Simulation summary

optPBE-vdW run on silver thiogallate (space group P4̄m2) finished: bulk modulus B = 59 GPa [measured: AgGaS2 (I-42d): bulk modulus = 60 GPa (isothermal, static compression)]
M06-HF run on Sn₂Zn₂TeSSe₂ (space group P3m1), 1 + 1 superlattice (remark: doubtful) finished: calculated energy band gap = 4.43 eV